DFT results

r²SCAN run on Ba2Bi2O5 (space group P21/c), Bi 4f core level, reference: bismuth, in space group 166 finished: binding energy relative to the valence band maximum = 157.17 eV, chemical shift of the core level = 0.17 eV, initial-state CLS = -1.04 eV, core-level shift due to final-state effects = 1.21 eV
HSE run on hexagonal molybdenum disilicide, Si 2p3/2 core-level photoemission finished: binding energy relative to the valence band maximum = 100.12 eV